Formula & Space group & Theory & Result \\
\hline
tetragonal Al2NbZr & P4/mmm & DFT-r2SCAN & Zr-site V_zz 4.96 ×10²¹ V/m²; quadrupole asymmetry parameter for zirconium 0.00; magnitude of the Zr quadrupole coupling constant 21.1 MHz; highest-frequency Zr NQR line 6.34 MHz; Nb-site V_zz 4.95 ×10²¹ V/m²; quadrupole asymmetry parameter for niobium 0.00 \\
monoclinic BiAu8Ag2 & C2/m & DFT-r2SCAN & nearest-neighbour Au–Au distance 2.76 Å; d_NN(Ag–Au) 2.87 Å; d_NN(Au–Bi) 2.96 Å \\
Rb4Ce3PrS8 & R-3m & r2SCAN+rVV10 & Rb 4p orbital occupancy per atom 6.0; normalized first moment of the occupied Rb 4p projected density of states about the VBM -11.79 eV; Ce 5d orbital occupancy per atom 1.7; Ce 4f orbital occupancy per atom 1.2; normalized first moment of the occupied Ce 4f projected density of states about the VBM -0.31 eV; Pr 5d orbital occupancy per atom 1.7 \\
Gd2SiO5 & P21/c & DFT-r2SCAN & Gd 5d orbital occupancy per atom 1.1; normalized first moment of the occupied Gd 5d projected density of states about the VBM -2.45 eV; Gd 4f orbital occupancy per atom 7.1; normalized first moment of the occupied Gd 4f projected density of states about the VBM -2.14 eV; Si 3p orbital occupancy per atom 0.9; normalized first moment of the occupied Si 3p projected density of states about the VBM -3.86 eV \\
rhombohedral Zn2Co3 & R-3m & DFT-r2SCAN & colour parameter L* 83; CIELAB a* -1; b* 5; chroma in the CIE L*a*b* colour space 5 \\
hexagonal NiScAs & P63mc & DFT-r2SCAN & reflectivity at 450 nm 48 %; reflectivity at 550 nm 51 %; reflectivity at 633 nm 50 %; reflectivity at 650 nm 50 % \\
Zr3NiRh2Al3 & P-62m & DFT-r2SCAN & Zr-site V_zz 4.54 ×10²¹ V/m²; quadrupole asymmetry parameter for zirconium 0.56; magnitude of the Zr quadrupole coupling constant 19.3 MHz; highest-frequency Zr NQR line 5.50 MHz; Ni-site V_zz 2.59 ×10²¹ V/m²; quadrupole asymmetry parameter for nickel 0.00 \\
Mg3Ni2Rh & P-3m1 & DFT-r2SCAN & Ni 3d orbital occupancy per atom 9.1; Ni 3d-band center vs. E_F (occupied states) -1.44 eV; Rh 4d orbital occupancy per atom 9.0; Rh 4d-band center vs. E_F (occupied states) -2.12 eV \\